gaseous ScCp3, name: tris(cyclopentadienyl)scandium | ωB97M-V//ωB97X-D3(BJ) | Sc 3d character of the excess-electron orbital in the relaxed anion: 66 % | C 2p character of the excess-electron orbital in the relaxed anion: 10 % | Sc 4s character of the excess-electron orbital in the relaxed anion: 9 % | fraction of the relaxed anion's excess-electron orbital outside the occupied free-atom shells: 14 % | RMS orbital radius of the additional electron in the relaxed negative ion: 1.7 Å
gaseous ScH2(OH), name: dihydrido(hydroxo)scandium | ωB97M-V//ωB97X-D3(BJ) | Sc 3d character of the excess-electron orbital in the relaxed anion: 42 % | Sc 4s character of the excess-electron orbital in the relaxed anion: 26 % | fraction of the relaxed anion's excess-electron orbital outside the occupied free-atom shells: 29 % | RMS orbital radius of the additional electron in the relaxed negative ion: 2.2 Å